Computed values

Task: estimate the DFT-r2SCAN result for a (10-11)-oriented surface of Pt-Ag compound Pt2Ag (P-3m1, trigonal) (slab thickness = 13.6 Å).
Answer: computed VBM–CBM gap 0.00 eV

Task: estimate the DFT-r2SCAN result for SbGaTe3 (P2_1/m, monoclinic).
Answer: computed VBM–CBM gap 0.32 eV